Crystal	Case	Method	Remark	O 1s binding energy shift in the initial-state approximation, relative to the O mean in the pristine film [eV]	Defect-induced initial-state shift in the O 1s binding energy of the same atom [eV]
amorphous InGaZnO4	O atom (bonded to 2 Ga and 1 Zn; 2.84 Å from the defect) at an O vacancy (charge +2; the missing O was bonded to 1 In, 1 Ga and 1 Zn; nearest metals In at 1.7 Å, Zn at 2.1 Å, Zn at 3.0 Å, Ga at 3.1 Å and Ga at 3.4 Å)	r²SCAN	not checked against measurements; a learned potential made the glass; includes a lasting rearrangement of the glass; without the cell's charged background, about 0.2 eV higher per unit of positive charge; with the core hole its sign may differ	-0.04	-0.03